{"formula": "Be2GeO4", "sg": "Pnma", "case": "temperature: 300", "xc": "Boltzmann equation in PET-MAD, on a structure that the potential relaxed and DFT didn't", "share of the lattice thermal conductivity that is tunnelling between modes at 300 K by the Boltzmann equation in a learned potential [%]": 0.69, "share of the heat-carrying phonons' scattering that is by four-phonon collisions at 300 K by the Boltzmann equation in a learned potential [%]": 2.5, "free path beyond which half of the heat is carried at 300 K by the Boltzmann equation in a learned potential [nm]": 161.4, "lattice thermal conductivity along a at 300 K by the Boltzmann equation in a learned potential [W/(m K)]": 38.36, "lattice thermal conductivity along b at 300 K by the Boltzmann equation in a learned potential [W/(m K)]": 43.97, "lattice thermal conductivity along c at 300 K by the Boltzmann equation in a learned potential [W/(m K)]": 56.90}
{"formula": "KNbMo2Si6N12", "sg": "R32, #155", "xc": "Boltzmann equation in r2SCAN", "share of the lattice thermal conductivity that is tunnelling between modes at 300 K by the Boltzmann equation in r2SCAN [%]": 2.01, "ratio of the lattice thermal conductivity in r2SCAN at 300 K in the best direction to that in the worst": 47.6, "lattice thermal conductivity in r2SCAN at 300 K in the worst direction [W/(m K)]": 1.94, "mean width of the phonons, as a share of their frequency, in r2SCAN at 300 K [%]": 0.3, "mean lattice thermal conductivity at 300 K by the Boltzmann equation in r2SCAN [W/(m K)]": 62.20}
{"formula": "Mg6Sn2NH", "sg": "Fm-3m", "case": "(221) surface", "xc": "DFT-r2SCAN", "surface energy [J/m2]": 0.74}
{"formula": "InGa3Bi3As", "sg": "R3m, #160", "xc": "DFT-r2SCAN", "volume [Å³/atom]": 31.1}
{"formula": "LiZn3", "sg": "R32, #155", "xc": "DFT-PBEsol", "resistivity at 300 K [μΩ cm]": 10.2}
{"formula": "Pd3P4S2", "sg": "P2_1/c, #14", "xc": "HSE06+D3", "volume [Å³/atom]": 16.8}
{"formula": "MgPdCu2AgBi", "sg": "Cm", "xc": "DFT-r2SCAN", "volume [Å³/atom]": 17.0}
{"formula": "Al2GeTe", "sg": "I-42d", "case": "temperature: 300", "xc": "r2SCAN+rVV10", "lattice thermal conductivity along c at 300 K by the Boltzmann equation in r2SCAN [W/(m K)]": 21.21}
{"formula": "KCu2VO4", "sg": "Pmn2_1, #31", "xc": "DFT-HSE06", "theoretical least direct gap [eV]": 3.18, "density [g/cm³]": 3.17}
{"formula": "K3InP2", "sg": "Ibam, #72", "xc": "DD-r2SCANH with spin-orbit coupling", "excess of the least direct gap over the band gap by DD-r2SCANH [eV]": 0.02}
{"formula": "YTcRu", "sg": "Cmcm", "case": "(010) surface", "xc": "DFT-r2SCAN", "work function [eV]": 3.04}
{"formula": "Pd4Ag3Cd", "sg": "I4/mmm, #139", "case": "(2 1 3) slab", "xc": "DFT-PBEsol", "surface energy [J/m2]": 1.48}
{"formula": "SbAs3O6", "sg": "P21", "case": "(100) surface", "xc": "DFT-r2SCAN", "surface energy [J/m2]": 0.37}
{"formula": "nickel disilicide", "sg": "Fm-3m, #225", "case": "gap: HSE06", "xc": "an index that was given by hand", "remark": "with an index that was given by hand", "mask's difference in best focus between two pitches [nm]": 15.1, "thickness for an optical density of 3 at 193 nm [nm]": 41, "contrast of the mask's dense lines [%]": 90.9, "film's refractive index n at 193 nm": 0.80, "film's extinction coefficient k at 193 nm": 2.75}
{"formula": "Sr4Dy4AgCu2AuTe6Se6", "sg": "Pm, #6", "xc": "r2SCAN+rVV10", "remark": "4f levels left out", "theoretical band gap [eV]": 0.66}
{"formula": "MnRuSn", "sg": "P4/nmm, #129", "xc": "DFT-r2SCAN", "density [g/cm³]": 8.36, "energy above competing phases [meV/atom]": 33, "cohesive energy [eV/atom]": 4.40, "states at Fermi level [per eV per atom]": 0.28}